Computed values

orthorhombic Ag2BaTe2 [Pnma] | r²SCAN | magnetic moment: 0.00 μB per atom
AlGeTe3 [P-3m1] | r2SCAN+D4 | magnetic moment: 0.00 μB per atom
monoclinic PbBa2TeO6 [C2/m] | HSE | magnetic moment: 0.00 μB per atom
TlTaO3 [Pm-3m] | r2SCAN+rVV10 | magnetic moment: 0.00 μB per atom
orthorhombic CsClO2 [Cmcm] | r2SCAN+rVV10 | magnetic moment: 0.00 μB per atom
GaGe4SCl [R3m] | vdW-DF3-opt2 | magnetic moment: 0.00 μB per atom
hexagonal ZnZr4Hf3 [P-6m2] | r²SCAN | magnetic moment: 0.00 μB per atom
orthorhombic OsZr5 [Pmmn] | r2SCAN+rVV10 | magnetic moment: 0.00 μB per atom
tetragonal Pt11Pd8Mg5 [P4/mmm] | r²SCAN | magnetic moment: 0.00 μB per atom
orthorhombic NbAlPbSrO6 [Imm2] | r²SCAN | magnetic moment: 0.00 μB per atom
cubic Hg3Se2Cl2 [I213] | r²SCAN | magnetic moment: 0.00 μB per atom
monoclinic Ta2Mg3Cu4O10 [C2/m] | r²SCAN | magnetic moment: 0.00 μB per atom
tetragonal ScCN2F [P4/mbm] | HSE | magnetic moment: 0.00 μB per atom
trigonal TaZrLaO6 [P321] | GGA-PBEsol | magnetic moment: 0.00 μB per atom
rhombohedral Hf2CrInSe6 [R-3] | r²SCAN (remark: the magnetic order is undecided) | magnetic moment: 0.30 μB per atom
monoclinic Co3LaO6 [C2/m] | r2SCAN+U | magnetic moment: 0.00 μB per atom
trigonal PbTl2Pd2 [P-3m1] | r²SCAN | magnetic moment: 0.00 μB per atom
orthorhombic Ga2Zn7H2Te9 [Amm2] | r²SCAN | magnetic moment: 0.00 μB per atom
KHCl2 [I4/mcm] | r²SCAN | magnetic moment: 0.00 μB per atom
rhombohedral RbGeCl3 [R3m] | r²SCAN | magnetic moment: 0.00 μB per atom
Na3Y(BO3)2 [Pnma] | r²SCAN | magnetic moment: 0.00 μB per atom
orthorhombic NiMoB2 [Amm2] | r²SCAN | magnetic moment: 0.00 μB per atom
cubic ZnRu2Zr [Fm-3m] | r2SCAN+rVV10 | magnetic moment: 0.00 μB per atom
hexagonal Sn2Pd3Na [P6mm] | r²SCAN | magnetic moment: 0.00 μB per atom